First-principles data

LAK on r²SCAN geometries run on 3C-SiC:Al (F-43m, [Al] = 3.0×10²¹ cm⁻³, 6.25% of Si sites), periodic array of neutral dopants, at the undoped r2SCAN lattice, no spin-orbit coupling (remark: not checked against measurements) finished: free-hole-to-acceptor ratio p/NA = 1
r²SCAN+rVV10 run on polar orthorhombic (Pca21) Hf0.5Zr0.5O2 with Sn on 6.25% of the cation sites, (111) film at 0% biaxial strain, one quasi-random Hf15Zr15Sn2O64 cell (remark: not checked against measurements) finished: εr^S (static, mean) = 22.7, through-thickness static dielectric constant at fixed strain = 22.4, average ion-clamped dielectric constant ε∞ = 4.88, static dielectric constant along the long a axis at fixed strain = 19.6, static relative permittivity εr along the b axis at constant strain = 24.2, static dielectric constant parallel to the polarization axis c at constant strain = 24.3
RPBE run on one Ta adatom on H-terminated Ru(0001) with H in every fcc hollow (remark: the same calculation in r2SCAN+rVV10 missed its lab check on barriers; the adatom is metastable, as it's lower once it enters or rearranges the surface; it may sink or react before it hops) finished: lowest-barrier direction's hop activation energy = 0.632 eV
r²SCAN+rVV10 run on bare Cu(111) surface, reaction [C4H9S]* + Hf(NMe2)4 → NMe2* + [C4H9S]Hf(NMe2)3* (Hf(NMe2)4 = tetrakis(dimethylamido)hafnium) at a full inhibitor layer of diethyl sulfide (bound by Et2S → C4H9S* + ½ H2; 2.7 per nm²), less one molecule per cell,, 1.48 nm² cell (remark: not checked against measurements) finished: energy of the transition state with respect to the separated reactants = 0.56 eV, ΔE‡ (from the adsorbed state) = 1.60 eV, reaction energy from the separated reactants to the adsorbed products = 0.21 eV
ωB97M-V//ωB97X-D3(BJ) run on gas-phase ion-pair formation e⁻ + InMe2Br → InMeBr⁺ + CH3⁻ + e⁻ (remark: not checked against measurements) finished: thermochemical reaction threshold ΔE(0 K) = 9.44 eV
HSE06 run on ZB AsGa, complex formed by a B substitutional on Ga and an O substitutional on As, in its lowest form at each charge finished: defect relaxation volume in charge state -1 at EF = E_VBM = -26.4 Å^3, relaxation volume in charge state -1 with the Fermi level at the conduction band minimum = -45.3 Å^3, minimum dE_f/dε over defect orientations for biaxial tensile strain in the (001) plane, q = -1, EF at the VBM = 48 meV/%, (dE_f/dε_∥)_max over orientations, (001) biaxial strain, tension positive, q = -1, EF = E_VBM = 313 meV/%, strain sensitivity of the defect formation energy under [110] uniaxial tensile stress, signed minimum over orientations (q = -1, Fermi level at VBM) = 5 meV/%, maximum strain derivative of the defect formation energy over orientations, uniaxial tension along [110], charge state -1, Fermi level at the VBM = 215 meV/%
unimolecular rate theory on ωB97M(2)//PBE0-D3(BJ) run on gaseous Hf(CH3O)(MeCp)2(CH3), 10 Pa in 100 Pa of N2 (remark: the same calculation in ωB97M-V missed its lab check on main-group rates) finished: log10 of the summed rate of all one-step unimolecular decomposition pathways in s⁻¹ at 100 °C = -10.2, log10 of the summed rate of all one-step unimolecular decomposition pathways in s⁻¹ at 200 °C = -5.5, log10 of the summed rate of all one-step unimolecular decomposition pathways in s⁻¹ at 300 °C = -2.4, log10 of the summed rate of all one-step unimolecular decomposition pathways in s⁻¹ at 400 °C = -0.2, temperature at which the total single-step unimolecular decomposition rate constant reaches 0.01 s⁻¹ = 315 °C
HSE06 ΔSCF on r²SCAN+rVV10 geometries run on amorphous SiO2 with 4.1 OH per nm², surface Si atom (bonded to 4 O, and to N of the adsorbate; 1.5 Å below the adsorbate-free surface's top heavy atom) beside intact adsorbed Al(NMe2)3, coverage 0.69 per nm² (remark: its lab check passed, but had no case like this; one small patch, and a learned potential made the glass; the surface is metastable, as it has a lower form; at best metastable, as a reacted form is lower) finished: Si 2p3/2 binding energy (referenced to the vacuum level of the adsorbate-free surface, calibrated to one measured line) = 108.74 eV, XPS chemical shift of Si 2p3/2 from the substrate component = -0.17 eV
optB88-vdW//rev-vdW-DF2 run on the reaction SiH3F* → SiH3* + F* on Si-terminated PtSi(011) (axes b < a < c) (remark: the same calculation in rev-vdW-DF2 missed its lab check) finished: activation energy from the adsorbed reactant = 0.62 eV, saddle-point energy with respect to the gaseous reactant = 0.31 eV
r²SCAN+rVV10 run on MoO3(010) (α phase, bare surface), ligand transfer O* + BBr3 → O-BBr2* + Br*, which hands Br to a top Mo atom (originally bonded to 6 O), 1.29 nm² cell (remark: the slab may be too thin) finished: r(Br-Mo) at the TS, bond formed = 3.04 Å, r(B-O) at the TS, bond formed = 1.46 Å, boron-bromine distance in the transition-state geometry, for the bond that breaks = 2.11 Å, lower bound on the imaginary frequency of the first-order saddle point = 70 1/cm
HSE06 on r²SCAN+rVV10 geometries run on antipolar orthorhombic (Pbca) ZrO2 with Ge on 6.25% of the cation sites, clamped to the polar phase's (111) plane at -2% biaxial strain, in its own lowest orientation, one quasi-random Zr30Ge2O64 cell (remark: not checked against measurements) finished: total energy relative to the ferroelectric orthorhombic (Pca2_1) film = 7.9 meV per formula unit
B2GP-PLYP-D3(BJ)//ωB97X-D3(BJ) run on formation of the WSF⁺/F⁻ ion pair in electron collisions with free WSF2 molecules (remark: not checked against measurements; spin-contaminated) finished: thermochemical reaction threshold ΔE(0 K) = 11.22 eV
HSE06 ΔSCF on r²SCAN+rVV10 geometries run on a-Al2O3 (7.2 OH/nm²), N atom (in NH2; bonded to 2 H, and to O of the surface; accepting an H bond from O) of reacted NH (turned into NH2 (with H from the slab, on O)), coverage 0.90 per nm² (remark: not checked against measurements; one small patch, and a learned potential made the glass; the surface is metastable, as it has a lower form; other products may be lower) finished: N 1s CLS relative to N coordinated to 3 H in an isolated NH3 molecule = 0.49 eV
ωB97X-D3(BJ) run on gaseous MoOCl(NEt2)⁺, doublet, cation of: chloro(diethylamido)oxomolybdenum finished: Hirshfeld spin density on Cl = 0.03, Hirshfeld spin population of the diethylamido group = -0.06
LC-ωPBE-D3(BJ)/SMD//B3LYP-D4 run on aqueous cleavage of the Sn-O bond of Sn(CH3)(OH)2-OSn(OH)2CH3 (a cluster model of a tin-oxo resist) by H2PO4⁻, 3 further explicit waters, etchant at 1 mol/L, a path on which the metal first binds the new group (remark: this method missed its lab check; the vibrations don't confirm a saddle; includes the metal's uptake of water; the metal may hold too few waters; forms with a further bridge, which can be much lower, were left out) finished: first transition-state free energy referenced to the reactants at infinite separation (tin–oxygen bond formation, 25 °C) = -7.4 kJ mol⁻¹
ωB97M-V//ωB97X-D3(BJ) run on gaseous GeH3(CF3), name: (trifluoromethyl)germane (remark: not checked against measurements; the ion is at best metastable) finished: EA_adiab = -0.34 eV, vertical electron detachment energy of the anion = 1.58 eV
ωB97M-V//ωB97X-D3(BJ) run on the gas-phase dissociation GeHF3⁺ → GeF3⁺ + H (remark: not checked against measurements) finished: dissociation energy (T = 0 K) = 0.45 eV
scalar-relativistic r²SCAN run on pair of neutral Se and Zr atoms in vacuum, lowest electronic state found, the interaction energy over the bare nuclei's repulsion (remark: not checked against measurements; r2SCAN's free Zr atom has a configuration that isn't the lowest in CCSD(T)) finished: screening function at an interatomic distance of 1 Å = 0.00863, screening function at an interatomic distance of 1.1 Å = 0.00625, screening function at an interatomic distance of 1.2 Å = 0.00449, screening function at an interatomic distance of 1.3 Å = 0.00316, screening function at an interatomic distance of 1.4 Å = 0.00220, screening function at an interatomic distance of 1.5 Å = 0.00145
scalar-relativistic ωB97M-V run on pair of neutral Li and Ru atoms in vacuum, lowest electronic state found, head-on collision, by centre-of-mass energy (remark: not checked against measurements) finished: apsis of the collision at 1000 eV = 0.3198 Å, apsis of the collision at 3000 eV = 0.1861 Å
ωB97M-V/SMD//B3LYP-D4 with 12 explicit outer waters run on [Bi(H3SiO4)(H2O)7]²⁺ in aqueous solution, dodecahedral, singlet, ligand bound by 1 O, protonated at O ×3; ligand, in any protonation state: silicate finished: Σq_IAO(outer H2O) = 0.50 e
PBE0-D3(BJ)//ωB97X-D3(BJ) run on gas-phase abstraction Ru(cymene)(chd) + OH → Ru(cyclo[C(CH(CH3)2)CHCHC(CH2)CHCH])(chd) + H2O, chd: 1,3-cyclohexadiene, cymene: p-cymene (remark: the same calculation in ωB97M-V missed its lab check on transition metals' reaction enthalpies) finished: ΔrH(298 K) = -110.9 kJ mol⁻¹
B2GP-PLYP-D3(BJ)//ωB97X-D3(BJ) run on gas-phase dissociation AlMe2(dmp) → AlMe(dmp) + CH3, dmp: 3-dimethylaminopropyl (remark: not checked against measurements) finished: bond dissociation energy at 0 K = 3.60 eV
r2SCAN run on F interstitial in amorphous In-Ga-O (In:Ga = 1:2), charge -1, as a fluoride ion, with F bonded to Ga at 1.99 Å, In at 2.17 Å, In at 2.26 Å (remark: a learned potential made the glass) finished: ω_max of the defect (harmonic, host fixed) = 449 1/cm, Bader charge on that F atom = -0.80 e
r²SCAN on r²SCAN+rVV10 geometries run on TiSi2(001) (Strukturbericht C54, clean surface), surface Ti atom (bonded to H and 7 Si, and to C and Ga of the adsorbate; level with the adsorbate-free surface's top heavy atom) beside reacted GaMe3 (split into C2H6Ga (on Si and Ti) and CH3 (on Si and Ti)), coverage 0.64 per nm² (remark: the thin slab distorts; the surface is metastable, as it has a lower form; other products may be lower) finished: ground-state q_Bader(Ti) = 1.24 e, Ti Bader charge (core-hole state, incl. hole charge) = 0.84 e
HSE06 on r²SCAN geometries run on amorphous In-Zn-O with In:Zn = 5:1, O atom (bonded to 4 In; 3.50 Å from the defect) at interstitial H (charge -1; as a hydroxyl; nearest metals In at 2.6 Å, In at 2.7 Å, In at 2.8 Å, In at 2.9 Å and In at 2.9 Å) (remark: such values missed their lab check; a learned potential made the glass; it may ionize in a larger cell; metals trap two of the electrons, and in HSE06 such forms are almost never as stable as charge +1; includes a lasting rearrangement of the glass) finished: ¹⁷O quadrupole coupling constant (C_Q) = -2.60 MHz
LDA run on wurtzite AlN with Dy on 16.7% of the cation sites, stress-free, one quasi-random Al40Dy8N48 cell, single domain (remark: the same calculation in r2SCAN+rVV10 missed its lab check) finished: d33 = 10.6 pm/V, d31 = -4.6 pm/V, d15 = -4.5 pm/V, thin-film piezoelectric coefficient d33,f along c, substrate-clamped = 6.62 pm/V
ωB97X-D3(BJ) run on gaseous IF2⁻, singlet, anion of: iodine difluoride finished: center-to-ligand I-F separation = 2.085 Å, bond angle ∠(F–I–F) = 180 deg
HSE06 (partly with r²SCAN force constants) + T-matrix and Boltzmann transport run on rock-salt MgO, Y substitutional on Mg, charge +1, no free-carrier scattering, 1e20 defects/cm³ (remark: the same calculation in r2SCAN missed its lab check on dopants that give free carriers; the defect's scattering is probably a little low) finished: κph at T = 200 K = 59.0 W/m·K, κph at T = 400 K = 30.9 W/m·K, κph at T = 600 K = 20.6 W/m·K
B2GP-PLYP-D3(BJ)//ωB97X-D3(BJ) run on the gas-phase dissociative ionization e⁻ + Si(nPr)(OMe) → Si(nPr) + OCH3⁺ (rearranged) + 2 e⁻ (remark: not checked against measurements) finished: thermochemical reaction threshold ΔE(0 K) = 11.84 eV
r2SCAN run on AlN (wurtzite), Sc content 27.1% of cation sites, (0001) film at +1% biaxial strain, one quasi-random Al35Sc13N48 cell (remark: not checked against measurements) finished: stiffened longitudinal acoustic velocity along c = 9.07 km s⁻¹
r2SCAN run on a-InGaZnO4 (low density, 4.75 g/cc), H atom (neighbours In at 1.76 Å (which has 4 O); nearest O at 2.71 and 2.75 Å) at interstitial H (charge -1; as H on metal; nearest metals In at 1.8 Å, Ga at 2.7 Å, Zn at 2.8 Å, Ga at 3.1 Å and In at 3.3 Å) (remark: such values missed their lab check, which had only other elements; a learned potential made the glass; usually not the lowest form at this charge) finished: ²H QCC (C_Q) = 0.053 MHz, electric field gradient asymmetry parameter = 0.10
CCSD(T)//ωB97X-D3(BJ) run on gaseous Ru(OH)3, name: trihydroxoruthenium (remark: not checked against measurements; a ground state's spin is unsure) finished: EA_adiab = 1.55 eV, vertical electron detachment energy of the anion = 1.61 eV